Calculated properties

Q: What does ωB97M-V//r²SCAN+rVV10 give for the reaction [C4H7O2]* + Hf(NMe2)4 → NMe2* + [C4H7O2]Hf(NMe2)3* (Hf(NMe2)4 = tetrakis(dimethylamido)hafnium) at a full inhibitor layer of butanoic acid (bound by nPrCOOH + OH* → C4H7O2* + H2O; 5.0 per nm²), less one molecule per cell, on a-HfO₂ (6.7 OH/nm²) (1.19 nm² cell) (remark: not checked against measurements; a higher saddle may lie on the way; from a constrained structure, not a true saddle; one patch of a glass that a learned potential made)?
A: The transition-state energy (relative to the separated reactants) is 2.02 eV and the activation barrier (from the adsorbed state) is 3.02 eV.

Q: What does optB88-vdW//r²SCAN+rVV10 give for the reaction [C6H5FN]* + MoCl5 → Cl* + [C6H5FN]MoCl4* at a full inhibitor layer of FC6H4NH2 (bound by FC6H4NH2 → C6H5NF* + ½ H2; 2.7 per nm²) on clean tungsten (110) surface (1.48 nm² cell) (remark: not checked against measurements; from a constrained structure, not a true saddle)?
A: The transition-state energy (relative to the separated reactants) is -0.58 eV.

Task: estimate the rev-vdW-DF2//r²SCAN+rVV10 result for the reaction [C6H13BO2]* + Ru(tmm)(CO)3 → [C6H13BO2]Ru(tmm)(CO)2* + CO (Ru(tmm)(CO)3 = tricarbonyl(trimethylenemethane)ruthenium) at a full inhibitor layer of pinacolborane (bound by HBpin → HBpin*; 2.2 per nm²), less one molecule per cell, on bare TiN(100) (1.78 nm² cell) (remark: not checked against measurements; from a constrained structure, not a true saddle; its electronic state is in doubt).
Answer: transition-state energy (relative to the separated reactants) 1.72 eV and activation barrier (from the adsorbed state) 2.71 eV

Q: What does optB88-vdW//r²SCAN+rVV10 give for the reaction CoCp(CO)2 → Co(C5H5)(CO)* + CO* (CoCp(CO)2 = dicarbonyl(cyclopentadienyl)cobalt) at a full inhibitor layer of acetic acid (bound by AcOH → C2H3O2* + ½ H2; 6.7 per nm²), less one molecule per cell, on clean copper (111) surface (1.48 nm² cell) (remark: not checked against measurements; the inhibitors move aside, over an unknown barrier)?
A: The transition-state energy (relative to the separated reactants) is 1.14 eV, the activation barrier (from the adsorbed state) is 1.92 eV, the shift of the transition-state energy by the inhibitor (inhibited less uninhibited surface, each at its best site) is 1.77 eV and the reaction energy (from the separated reactants to the adsorbed products) is 0.77 eV.

Q: What does r²SCAN+rVV10 give for the reaction HfCl4 → HfCl3* + Cl* at a full inhibitor layer of 1-hexene (bound by BuCHCH2 → C6H11* + ½ H2; 4.4 per nm²) on clean ruthenium (0001) surface (1.57 nm² cell) (remark: not checked against measurements; the inhibitors move aside, over an unknown barrier; the top may be a constrained point on the way into the layer)?
A: The transition-state energy (relative to the separated reactants) is 0.53 eV and the shift of the transition-state energy by the inhibitor (inhibited less uninhibited surface, each at its best site) is 3.35 eV.

Task: estimate the HSE06-D3(BJ)//r²SCAN+rVV10 result for the reaction O-H* + NiCp2 → O-Ni(C5H5)* + CpH (NiCp2 = bis(cyclopentadienyl)nickel) on a-SiO₂ (4.1 OH/nm²) (1.45 nm² cell) (remark: r2SCAN+rVV10 missed its lab check on barriers; one patch of a glass that a learned potential made; the reference surface relaxed to a lower form; the slab has a lower form).
Answer: transition-state energy (relative to the separated reactants) 0.14 eV

Q: What does rev-vdW-DF2//r²SCAN+rVV10 give for the reaction MoO2Cl2 → MoO2Cl* + Cl* at a full inhibitor layer of hexanethiol (bound by HexSH → C6H13S* + ½ H2; 5.9 per nm²), less one molecule per cell, on clean molybdenum (110) surface (1.54 nm² cell) (remark: not checked against measurements; the inhibitors move aside, over an unknown barrier; the reference layer relaxed to a lower form; the top may be a constrained point on the way into the layer)?
A: The transition-state energy (relative to the separated reactants) is 0.00 eV.